Calculated properties

HgBeSe2 [I-42d], temperature: 300, bands: hse06, carriers: electrons, doping: 19
functional: perturbation theory (r²SCAN)
electronic relative permittivity ε_el provided to AMSET: 7.9

In2SbP [I-42d]
functional: perturbation theory (r²SCAN)
electronic relative permittivity ε_el provided to AMSET: 12.4

AgInTeSe [I2₁2₁2₁], temperature: 300, bands: hse06, carriers: electrons, doping: 19
functional: perturbation theory (r²SCAN)
electronic relative permittivity ε_el provided to AMSET: 9.1

pyrite-type ruthenium diselenide
functional: perturbation theory (r²SCAN)
electronic relative permittivity ε_el provided to AMSET: 16.4

Cu₂MgSiSe₄ [Pmn2₁]
functional: perturbation theory (r²SCAN)
electronic relative permittivity ε_el provided to AMSET: 7.0

PbSc2Te4 [C2/m]
functional: perturbation theory (r²SCAN)
electronic relative permittivity ε_el provided to AMSET: 11.7

orthorhombic barium indate
functional: perturbation theory (r²SCAN)
electronic relative permittivity ε_el provided to AMSET: 4.2

CuZnGaSe₃ [Cm], temperature: 600, bands: hse06, carriers: electrons, doping: 19
functional: perturbation theory (r²SCAN)
electronic relative permittivity ε_el provided to AMSET: 8.5

RbCu₂TaTe₄ [Ama2]
functional: perturbation theory (r²SCAN)
electronic relative permittivity ε_el provided to AMSET: 6.9

TaI₂Cl₂ [Immm]
functional: perturbation theory (r²SCAN)
electronic relative permittivity ε_el provided to AMSET: 5.3

lithium metavanadate (LiVO₃) [R3̄], temperature: 900, bands: hse06, carriers: electrons, doping: 19
functional: perturbation theory (r²SCAN)
electronic relative permittivity ε_el provided to AMSET: 5.0

Ag₂GaAlSe₄ [I4̄]
functional: perturbation theory (r²SCAN)
electronic relative permittivity ε_el provided to AMSET: 6.8